DFT results

* Rb$_2$OsO$_2$F$_4$ (space group C2/m, No. 12), neutral vacancy on the rubidium sublattice, 36 atoms per supercell, pure elements as reference: SevenNet-0 (machine-learned potential) E$_{form}$ 3.52 eV
* In4P3As (space group Pm), neutral P vacancy (site 1 of 6), 32-atom cell, from the pure elements: DFT-r2SCAN E$_{form}$ 2.76 eV
* SrAu$_4$ZnIn (space group I-4m2, No. 119), neutral vacancy on the indium sublattice, 28 atoms per supercell, pure elements as reference: DFT-PBEsol E$_{form}$ 1.20 eV
* TaMo$_2$S$_6$, neutral vacancy on the molybdenum sublattice (site 1 of 2) in a sheet, 27 atoms per supercell, pure elements as reference: DFT-r2SCAN E$_{form}$ 6.82 eV
* Ba$_2$HgPSb (space group P-1, No. 2), neutral vacancy on the phosphorus sublattice, 30 atoms per supercell, pure elements as reference: MACE-MPA-0 (machine-learned potential) E$_{form}$ 1.21 eV
* BaCaGeS4 (space group P21/m), neutral germanium-on-calcium antisite defect (Ge_{Ca}), pure-element reservoirs, 56-atom supercell: r²SCAN+SOC (remark: doubtful: it includes the strain energy of another functional's geometry) E$_{form}$ 4.77 eV
* Ga$_4$Se$_3$Te$_3$ (space group Cm, No. 8), neutral gallium on the tellurium site (site 2 of 3), 30 atoms per supercell, pure elements as reference: PET-OMat-S (machine-learned potential) E$_{form}$ 1.42 eV
* Ga$_9$NAs$_8$ (space group P31m, No. 157), neutral interstitial arsenic, 36 atoms per supercell, pure elements as reference: optPBE-vdW (remark: doubtful: it includes the strain energy of another functional's geometry) E$_{form}$ 3.09 eV
* KCu$_3$Se$_2$ (space group C2/m, No. 12), neutral vacancy on the selenium sublattice (4-fold site), 36 atoms per supercell, pure elements as reference: rVV10 (remark: doubtful: it includes the strain energy of another functional's geometry) E$_{form}$ 1.48 eV
* PdSnSe$_4$, neutral vacancy on the selenium sublattice (next to 2 Pd and 1 Sn) in a sheet, 36 atoms per supercell, pure elements as reference: DFT-r2SCAN E$_{form}$ 1.22 eV
* Ge8SSe6Te (space group P1), neutral Li interstitial, 32-atom cell, from the pure elements: DFT-HSE06 (remark: doubtful: it includes the strain energy of another functional's geometry) E$_{form}$ 0.09 eV
* CuB2SnO6 (space group P-1), neutral vacancy on the boron sublattice (V_{B}), pure-element reservoirs, 30-atom supercell: DFT-r2SCAN E$_{form}$ 10.18 eV
* Rh$_6$In$_3$B$_2$Sn$_2$ (space group P-62m, No. 189), neutral vacancy on the rhodium sublattice, 26 atoms per supercell, pure elements as reference: PET-OMAD-S (machine-learned potential) E$_{form}$ 1.85 eV
* Ta$_3$Ir$_5$ (space group Cmmm, No. 65), neutral iridium on the tantalum site (next to 10 Ir and 2 Ta), 32-atom supercell, Ir-rich conditions: DFT-PBEsol E$_{form}$ -0.58 eV
* SbVO$_4$ (space group I4$_1$md, No. 109), neutral vacancy on the vanadium sublattice, 24 atoms per supercell, pure elements as reference: DFT-HSE06 (remark: doubtful: it includes the strain energy of another functional's geometry) E$_{form}$ 8.66 eV
* Zr$_5$Sb$_3$P (space group P6$_3$/mcm, No. 193), neutral vacancy on the phosphorus sublattice, 36 atoms per supercell, pure elements as reference: DFT-r2SCAN E$_{form}$ 1.61 eV
* TiTaW$_2$ (space group F-43m, No. 216), neutral oxygen interstitial defect, 32 atoms per supercell, pure elements as reference: DFT-r2SCAN E$_{form}$ -3.05 eV
* TaNbMoAl9 (space group Cm), neutral Ta-on-Al antisite (next to 8 Al, 3 Mo and 1 Ta), 36-atom cell, from the pure elements: DFT-PBEsol E$_{form}$ 1.65 eV
* VMnIr2 (space group P4/mmm), neutral Ir vacancy, 32-atom cell, from the pure elements: BEEF-vdW (remark: doubtful: it includes the strain energy of another functional's geometry) E$_{form}$ 2.98 eV
* Hf$_4$AuZn$_3$ (space group Pmm2, No. 25), neutral interstitial gold, 32 atoms per supercell, pure elements as reference: MS0 (remark: doubtful: it includes the strain energy of another functional's geometry) E$_{form}$ -0.01 eV
* Sr$_3$AlO (space group Pm-3m, No. 221), neutral vacancy on the aluminum sublattice, 40 atoms per supercell, pure elements as reference: DFT-PBEsol E$_{form}$ 0.73 eV
* Sn$_2$Sb$_2$Te$_5$ (space group P-3m1, No. 164), neutral hydrogen interstitial defect, 36 atoms per supercell, pure elements as reference: rev-vdW-DF2 E$_{form}$ 1.16 eV
* BaSb (space group P-62m), neutral Sb vacancy (site 2 of 2), 36-atom cell, Ba-rich: r²SCAN+D3(BJ)-ATM (remark: doubtful: it includes the strain energy of another functional's geometry) E$_{form}$ -0.64 eV
* Sn$_3$Si$_5$ (space group Pmm2, No. 25), neutral silicon on the tin site (site 1 of 3), 32-atom supercell, Si-rich conditions: DFT-r2SCAN E$_{form}$ 0.27 eV
* In$_4$Al$_3$As$_4$Sb$_3$ (space group Imm2, No. 44), neutral vacancy on the arsenic sublattice (site 3 of 4), 28 atoms per supercell, pure elements as reference: DFT-r2SCAN (remark: doubtful) E$_{form}$ 2.52 eV
* Pt3Cu2Al3 (space group P4mm), neutral Pt-on-Al antisite (next to 6 Al, 4 Cu and 2 Pt), 32-atom cell, from the pure elements: r²SCAN+SOC (remark: doubtful: it includes the strain energy of another functional's geometry) E$_{form}$ -0.96 eV
* B$_6$P$_3$AsSb$_2$ (space group Cm, No. 8), neutral phosphorus on the boron site (next to 4 P), 36 atoms per supercell, pure elements as reference: vdW-DF2 (remark: doubtful: it includes the strain energy of another functional's geometry) E$_{form}$ 3.59 eV
* Ba$_3$Ag$_8$Ga$_3$ (space group P-1, No. 2), neutral vacancy on the barium sublattice (18-fold site), 28 atoms per supercell, pure elements as reference: DFT-r2SCAN E$_{form}$ 2.10 eV
* Sn$_5$Si$_7$ (space group Pmm2, No. 25), neutral vacancy on the silicon sublattice (site 4 of 7), 24-atom supercell, Sn-rich conditions: rev-vdW-DF2 (remark: doubtful: it includes the strain energy of another functional's geometry) E$_{form}$ 2.02 eV
* Mg3Au12In (space group P4/mmm), neutral Au vacancy (site 5 of 5), 32-atom cell, from the pure elements: r²SCAN-L (remark: doubtful: it includes the strain energy of another functional's geometry) E$_{form}$ 0.15 eV
* WTiMo2S8 (space group Imm2), neutral S-on-Mo antisite, 24-atom cell, from the pure elements: DFT (LDA) (remark: doubtful: it includes the strain energy of another functional's geometry) E$_{form}$ 5.42 eV
* CaLa$_3$Pt$_8$ (space group R3m, No. 160), neutral vacancy on the platinum sublattice (site 2 of 4), 48 atoms per supercell, pure elements as reference: DFT-PBEsol E$_{form}$ 2.59 eV